{"formula": "ZB gallium(III) arsenide", "case": "C(As)–Te(As) pair, charge 0, Cs symmetry", "xc": "r2SCAN", "average C–Ga bond length (4 bonds of the defect C, 64-site supercell, single k-point) [Å]": 2.048, "total spin magnetic moment [Bohr magnetons]": 0}